CuMg2V2O8 (P21/c) was studied in r²SCAN, where its Cu root mean square displacement (1D RMSD) at 0 K equals 0.041 Å, its Mg root mean square displacement (1D RMSD) at 0 K equals 0.051 Å, its V root mean square displacement (1D RMSD) at 0 K equals 0.037 Å and its O root mean square displacement (1D RMSD) at 0 K equals 0.056 Å.
Within r²SCAN, Ti3O3N2 (Cm) is found to have a Ti root mean square displacement (1D RMSD) at 0 K of 0.039 Å, an O root mean square displacement (1D RMSD) at 0 K of 0.057 Å and a N root mean square displacement (1D RMSD) at 0 K of 0.051 Å.
NaCr3O8 (C2/m) was studied in r2SCAN+U, where its Na root mean square displacement (1D RMSD) at 0 K equals 0.072 Å, its Cr root mean square displacement (1D RMSD) at 0 K equals 0.040 Å and its O root mean square displacement (1D RMSD) at 0 K equals 0.063 Å.
HfZr2C3 (P-3m1) was studied in r²SCAN, where its Hf root mean square displacement (1D RMSD) at 0 K equals 0.026 Å, its Zr root mean square displacement (1D RMSD) at 0 K equals 0.030 Å and its C root mean square displacement (1D RMSD) at 0 K equals 0.052 Å.
Nd2MgIrO6 (P21/c) was studied in r²SCAN, where its Nd root mean square displacement (1D RMSD) at 0 K equals 0.033 Å, its Mg root mean square displacement (1D RMSD) at 0 K equals 0.047 Å, its Ir root mean square displacement (1D RMSD) at 0 K equals 0.025 Å and its O root mean square displacement (1D RMSD) at 0 K equals 0.055 Å.
Sr2CdAs2 (Cmc21) was studied in r2SCAN+rVV10, where its Sr root mean square displacement (1D RMSD) at 0 K equals 0.045 Å, its Cd root mean square displacement (1D RMSD) at 0 K equals 0.042 Å and its As root mean square displacement (1D RMSD) at 0 K equals 0.044 Å.
Within r²SCAN, Na3Fe2S4 (Pnma) is found to have a Na root mean square displacement (1D RMSD) at 0 K of 0.077 Å, a Fe root mean square displacement (1D RMSD) at 0 K of 0.047 Å and a S root mean square displacement (1D RMSD) at 0 K of 0.058 Å.
V3AsTe3 (P63/m) was studied in r²SCAN, where its V root mean square displacement (1D RMSD) at 0 K equals 0.043 Å, its As root mean square displacement (1D RMSD) at 0 K equals 0.040 Å and its Te root mean square displacement (1D RMSD) at 0 K equals 0.036 Å.